Crystal; Symmetry; System; Functional; Result
tetragonal YCo2Si2; I4/mmm, No. 139; external pressure of 20 GPa; hybrid DFT (HSE06); density of states within about 0.2 eV of the Fermi energy 0.221 states/eV per atom
tetragonal MgZrHg; P4/nmm, No. 129; -; hybrid DFT (HSE06); density of states within about 0.2 eV of the Fermi energy 0.436 states/eV per atom
orthorhombic DyNiAl2; Cmcm, No. 63; -; hybrid DFT (HSE06); "density of states within about 0.2 eV of the Fermi energy 0.369 states/eV per atom; spin polarization P close to the Fermi level -27.02 %; largest local magnetic moment (spin contribution) 5.081 Bohr magnetons"
cubic MgCu4Sn; F-43m, No. 216; -2.25% [001] uniaxial strain; vdW-DF-cx; density of states within about 0.2 eV of the Fermi energy 0.147 states/eV per atom